First-principles data

* K6Cu2IBr3 (space group C2): r2SCAN (remark: doubtful) harmonic mean of the directional hole effective masses 2.209 mₑ
* KAlSeS (space group C2): PBEsol (remark: doubtful) harmonic mean of the directional hole effective masses 2.165 mₑ
* LaSbO4 (space group Cmmm, no. 65): LDA harmonic mean of the directional hole effective masses 1.028 mₑ, modulus of rigidity (Hill average) 56.32 GPa, isotropic Young's modulus in the Voigt–Reuss–Hill (VRH) scheme 151.2 GPa, Voigt-Reuss-Hill Poisson ratio ν_VRH 0.342, isotropic aggregate VP 6.127 km/s
* ZnCdGeSe4 (space group I-4, no. 82): r2SCAN+D3(BJ)-ATM (remark: doubtful) harmonic mean of the directional hole effective masses 0.796 mₑ
* Rb2Sc2F4Br3Cl (space group I4mm): r2SCAN+D3(BJ) harmonic mean of the directional hole effective masses 1.537 mₑ, Γ-point frequency of the computational cell's topmost phonon branch 570.6 cm^-1, mixing enthalpy with respect to P4/mmm RbScF2Cl2 and P4/mmm RbScF2Br2 2.215 meV atom⁻¹
* Mg2CdZnS4 (space group Cm, no. 8): BLYP+D3 harmonic mean of the directional hole effective masses 0.756 mₑ
* K2PbSeTe (space group P21/m, no. 11): r2SCAN harmonic mean of the directional hole effective masses 0.710 mₑ
* YSc4AlN6 (space group Pmmm, no. 47): r2SCAN harmonic mean of the directional hole effective masses 0.355 mₑ
* RbMgInBr6 (space group P312): HSE06 (remark: doubtful) harmonic mean of the directional hole effective masses 1.612 mₑ
* Sr2CP2BrI (space group Cm, no. 8): PBEsol harmonic mean of the directional hole effective masses 0.556 mₑ, modulus of rigidity (Hill average) 5.14 GPa, isotropic Young's modulus in the Voigt–Reuss–Hill (VRH) scheme 14.43 GPa, Voigt-Reuss-Hill Poisson ratio ν_VRH 0.403, isotropic aggregate VP 2.984 km/s
* BaMgOPo (space group P63mc, no. 186): PBEsol+U harmonic mean of the directional hole effective masses 0.364 mₑ
* Ca4BaTe5 (space group I4/mmm): optB88-vdW harmonic mean of the directional hole effective masses 0.277 mₑ